First-principles data

crystal & system & theory & remark & a-axis lattice parameter [Å] & c [Å] \\
\hline
wurtzite Al$_{0.83}$Sc$_{0.17}$N alloyed with Lu at 2.08% of the cation sites & stress-free, one quasi-random Al39Sc8LuN48 cell & PBEsol & not checked against measurements & 3.197 & 5.016 \\